1. CsK3AuCl3 [Pm-3m], +3% biaxial (111) strain at constant perpendicular cell length: DFT (r2SCAN) min. optical phonon freq. at Γ (imag. as negative) 23.33 cm^-1, average high-frequency dielectric constant 2.500, isotropically averaged refractive index n(λ → ∞) 1.581, Δn (ne − no) -0.003
2. Sr2Mo4Si3GeC2 [I4mm]: MACE-MPA-0 (machine-learned potential) polycrystalline transverse sound velocity 3.311 km s⁻¹, Debye temperature from elastic constants 428.1 K